Computed values

When SrGa2Te4 (0 1 0) in Cccm, no. 66 (terminated by half a layer of Sr over Te) is calculated with r2SCAN+rVV10, the scalar surface stress ½ Tr f (positive if tensile) is -0.2 N/m.
When N on the S site in CaCuSF in P4/nmm, no. 129 (growth conditions most conducive to defect formation) is calculated with r2SCAN with HSE06 band edges, the E_form (EF at midgap) is 3.57 eV.
When Ti on the Ta site in Li7TaO6 in R3, no. 146 (growth conditions most conducive to defect formation) is calculated with r2SCAN with HSE06 band edges, the defect formation energy at the valence band maximum (q = 0) is 0.95 eV, the defect formation energy at the valence band maximum (q = -1) is 2.77 eV and the defect formation energy at the valence band maximum (q = -2) is 8.64 eV.
When Te on the Bi site in half-Heusler ZrCoBi (growth conditions most conducive to defect formation) is calculated with r2SCAN with HSE06 band edges (remark: further charges may be stable), the defect formation energy at the valence band maximum (q = +1) is -0.79 eV and the defect formation energy at the valence band maximum (q = 0) is 0.50 eV.
We ran r2SCAN with HSE06 band edges on O on the N site in YWN3 in C2/c, no. 15 (8f (0.13, 0.24, 0.15), growth conditions giving the lowest defect formation energy) (remark: further charges may be stable) and found that its defect formation energy at the valence band maximum (q = +1) is -1.44 eV and its defect formation energy at the valence band maximum (q = 0) is 1.30 eV.
We ran r2SCAN+rVV10 with HSE06 band edges on Si on the Al site in Sr3AlAs3 in Cmce, no. 64 (growth conditions most conducive to defect formation) (remark: further charges may be stable) and found that its E_form (EF at midgap) is 0.42 eV.
When the H interstitial in anosovite-type tantalum(V) nitride (growth conditions most conducive to defect formation) is calculated with r2SCAN with HSE06 band edges, the defect formation energy at the valence band maximum (q = +1) is -0.83 eV, the defect formation energy at the valence band maximum (q = 0) is 1.40 eV and the defect formation energy at the valence band maximum (q = -1) is 4.00 eV.
We ran r2SCAN with HSE06 band edges on Pm on the Cu site in barium copper sulfur fluoride in P4/nmm, no. 129 (growth conditions most conducive to defect formation) (remark: further charges may be stable) and found that its defect formation energy at the valence band maximum (q = +2) is 2.10 eV, its defect formation energy at the valence band maximum (q = +1) is 3.76 eV, its defect formation energy at the valence band maximum (q = 0) is 5.67 eV, its defect formation energy at the valence band maximum (q = -1) is 8.04 eV, its defect formation energy at the valence band maximum (q = -2) is 10.38 eV and its defect formation energy at the valence band maximum (q = -3) is 13.19 eV.
When As on Si's site in Ru2Si3 in Pbcn (site 8d at 0.13 0.4 0.4, in the growth that favours it most) is calculated with r2SCAN with HSE06 band edges (remark: further charges may be stable), the E_form (EF at midgap) is 0.54 eV.
When Fe vacancy in FeSi4P4 in P1 is calculated with r2SCAN with HSE06 band edges, the unpaired electron count at charge 0 is 0.00, the unpaired electron count at charge -1 is 1 and the unpaired electron count at charge -2 is 0.00.
When magnesium oxide (1 1 0) in Fm-3m, no. 225 (terminated by half a layer of MgO over MgO) is calculated with r²SCAN, the displacement of surface magnesium atoms away from the middle of the slab is -0.17 angstrom and the displacement of surface oxygen atoms away from the middle of the slab is -0.07 angstrom.
When S on C's site next to interstitial N in 4H-SiC in P63mc is calculated with HSE06, the E(1+/1-) - E_VBM is 2.85 eV and the E_CBM - E(1+/1-) is 0.29 eV.
We ran r²SCAN on the (1 0 0) face of CuAlO(AsO4) in P21/c, no. 14 (terminated by Cu over O) and found that its atom-projected moment m of the Cu atoms closest to the surface is 0.66 μB.
When a pair made of a P antisite on the In site and Si on the In site in zinc-blende indium phosphide in F-43m, no. 216 is calculated with HSE06, the binding energy Eb (P_{In} (q = +2) + Si_{In} (q = +1) → (P_{In}-Si_{In}) (q = +3), isolated defects minus complex) is -0.70 eV, the binding energy Eb (P_{In} (q = +1) + Si_{In} (q = +1) → (P_{In}-Si_{In}) (q = +2), isolated defects minus complex) is -0.02 eV and the binding energy Eb (P_{In} (q = 0) + Si_{In} (q = +1) → (P_{In}-Si_{In}) (q = +1), isolated defects minus complex) is 0.57 eV.
We ran RPA+ on HSE06's orbitals on vacancy-assisted diffusion of substitutional S on O sites in bixbyite indium oxide (q=+2) (remark: this method missed its lab check) and found that its three-dimensional diffusion barrier is 2.44 eV.
When a vacant F site in cotunnite-type barium fluoride (4c site (0.47, 0.25, 0.83)) is calculated with r2SCAN with HSE06 band edges, the unpaired electron count at charge +1 is 0.00, the unpaired electron count at charge 0 is 1 and the unpaired electron count at charge -1 is 0.00.
When barium zinc tungstate (1 1 1) in Fm-3m, no. 225 (terminated by half a layer of Zn over BaO3, from the bulk band edges) is calculated with r²SCAN, the ionization energy is 4.79 eV.
When BaNi2Si (0 1 0) in Pmmn, no. 59 (terminated by Ni over BaSi) is calculated with r²SCAN, the scalar surface stress ½ Tr f (positive if tensile) is 1.0 N/m.
When the (0001) surface of TiPdAl in P63/mmc (ending in PdAl over Ti and, on the other side, ending in Ti over PdAl) is calculated with r²SCAN, the mean surface energy γ is 1.65 J m⁻² and the azimuthally averaged mean surface stress (tensile > 0) is 1.3 N/m.
We ran r2SCAN+rVV10 with HSE06 band edges on Li on Hg's site in Na4HgP2 in R-3m (in the growth that favours it most) (remark: further charges may be stable) and found that its defect formation energy at the valence band maximum (q = 0) is 1.03 eV and its defect formation energy at the valence band maximum (q = -1) is 1.70 eV.
We ran HSE06 on platinum ditelluride in P-3m1, no. 164 and found that its theoretical Eg (monolayer) is 1.05 eV.
When a vacant Sn site in stannite copper magnesium tin sulfide (growth conditions most conducive to defect formation) is calculated with r2SCAN with HSE06 band edges, the defect formation energy at the valence band maximum (q = +2) is 3.04 eV, the defect formation energy at the valence band maximum (q = 0) is 4.19 eV, the defect formation energy at the valence band maximum (q = -1) is 4.32 eV, the defect formation energy at the valence band maximum (q = -2) is 5.67 eV and the defect formation energy at the valence band maximum (q = -3) is 7.54 eV.
When ZrAu3 (0 0 1) in Pmmn, no. 59 (terminated by 2 Au over ZrAu) is calculated with r²SCAN, the displacement of surface gold atoms away from the middle of the slab is -0.05 angstrom.
We ran r²SCAN on CuSnF6 in P-1, no. 2 and found that its E above hull is 0.0 meV per atom, its cohesive energy per atom is 3.93 eV/atom, its theoretical density is 4.68 g/cm3 and its formation energy with SOC is -2.373 eV/atom.
When Sb on the Ge site in Cu2ZnGeSe2S2 in Pmn21, no. 31 (growth conditions most conducive to defect formation) is calculated with r2SCAN with HSE06 band edges, the E_form (EF at midgap) is 1.42 eV.
We ran r²SCAN on the (1 1 6) face of Ca2YW2O8(AsO4) in I41/a, no. 88 (terminated by O over O, O and O) and found that its ESS − EV (filled surface states) is 0.82 eV and its scalar surface stress ½ Tr f (positive if tensile) is 1.0 N/m.
We ran HSE06 on Fe on the In site in CuAu-ordered In0.5Al0.5As in P-4m2, no. 115 and found that its E(0/1-) - E_VBM is 0.55 eV and its E_CBM - E(0/1-) is 0.98 eV.
We ran r2SCAN+rVV10 on ordered GeTe0.75Se0.25 (0 1 0) in P2/c, no. 13 (terminated by 2 Te over 2 Ge) and found that its scalar surface stress ½ Tr f (positive if tensile) is 0.4 N/m.
We ran r2SCAN with HSE06 band edges on interstitial Li in Nb2P4O15 in P21 (in the growth that favours it most) and found that its E_form (EF at midgap) is 0.01 eV.
We ran r²SCAN on a neutral vacant Ba site in barium magnesium fluoride in Cmc21, no. 36 (in the barium-rich limit) and found that its ΔEf without atomic relaxation is 15.56 eV and its total moment difference (final − initial) is 2 μB.
We ran r²SCAN on YPtGe (1 0 0) in Pnma, no. 62 (terminated by half a layer of Y over Ge, Pt, Pt, Ge and 2 Y) and found that its scalar surface stress ½ Tr f (positive if tensile) is 0.9 N/m.
We ran r²SCAN on La2PdPtZn4 (1 0 0) in Amm2, no. 38 (terminated by Zn over LaPt) and found that its E_vac − EF is 3.90 eV.